First-principles data

Task: estimate the HSEsol+SOC result for the (110) ScZrRuAg surface (P4mm, no. 99) (4.5 Å thick layer) (remark: doubtful: it includes the strain energy of another functional's geometry).
Answer: surface energy 1.55 J m⁻²

Task: estimate the r²SCAN+SOC result for a neutral Nb vacancy (V_{Nb}) (site 2 of 7) in TaNb7As2P6 (Cm, no. 8) (simulation box of 32 atoms).
Answer: DOS near EF (about ±0.4 eV) 0.419 states/eV per atom

Task: estimate the r²SCAN result for Cu3PS2Se2 (Fmm2, no. 42).
Answer: volume 18.7 Å3/atom

Task: estimate the HSE result for a neutral Cr-on-Tl antisite in Tl2Cr2PbO8 (R-3m) (26-atom cell).
Answer: calculated largest energy gap near the Fermi level 0.998 eV, calculated energy separation between the highest filled and lowest empty states 0.998 eV, net μ_spin per cell 5 μB and largest local magnetic moment (spin contribution) 2.323 μB

Q: What does HSE12s give for substitutional Co on the Cu site (Co_{Cu}) in LaScCu4 (Cmmm, no. 65) (on 1 of 16 sublattice sites)?
A: The DOS near EF (about ±0.4 eV) is 0.545 states/eV per atom.

Task: estimate the GGA-PBEsol result for Nb3MoAl2C2 (P3m1, no. 156).
Answer: calculated E_gap 0.00 eV

Task: estimate the r²SCAN result for SrLu2F8 (C2/m, no. 12).
Answer: formation energy per atom -4.38 eV/atom

Q: What does r²SCAN give for YAu2Zn5 (C2/m, no. 12)?
A: The DOS near EF (about ±0.4 eV) is 0.316 states/eV per atom.